Calculated properties

compound & space group & system & theory & remark & result \\
\hline
C5Ge4Si3 & #156 & - & rev-vdW-DF2 & - & electronic DOS in a window of about ±0.4 eV centered on the Fermi energy 0.157 states/eV per atom \\
Cd5HgS4Se2 & #164 & - & r2SCAN+SOC & doubtful & electronic DOS in a window of about ±0.4 eV centered on the Fermi energy 0.171 states/eV per atom \\
In5GaS8 (indium gallium sulfide) & #82 & uniaxial [110] strain of -2% & DFT-HSE06 & doubtful: this method may have relaxed the cell to another structure than the given one & electronic DOS in a window of about ±0.4 eV centered on the Fermi energy 0.226 states/eV per atom; strain energy 2.223 meV atom⁻¹; uniaxial tensile stress (negative in compression) -1.399 GPa \\
LaMn2Ge2N & #65 & (001) in-plane biaxial strain of +2% & DFT (LDA) & - & electronic DOS in a window of about ±0.4 eV centered on the Fermi energy 0.786 states/eV per atom; largest single-site spin moment (m_max) 1.940 Bohr magnetons \\